Computed values

the aqueous oxidation of the Si-Si bond of Si(SiH3)F2-SiH3 (a cluster model of silicon) by peracetic acid, 3 further explicit waters, etchant at 1 mol/L, multistep oxidation by r²SCAN-D4/SMD//B3LYP-D4 (remark: this method missed its lab check) -> Gibbs energy of the reactant complex relative to the separated reactants (25 °C) 24.0 kJ/mol, Gibbs energy of the first transition state relative to the separated reactants (Si-O forms and H transfer, 25 °C) 28.0 kJ/mol, Gibbs energy of the intermediate relative to the separated reactants (adduct, 25 °C) 18.5 kJ/mol, Gibbs energy of the second transition state relative to the separated reactants (Si-O forms, Si-Si breaks and O-O breaks, 25 °C) 11.3 kJ/mol, Gibbs energy of the product complex relative to the separated reactants (25 °C) -517.0 kJ/mol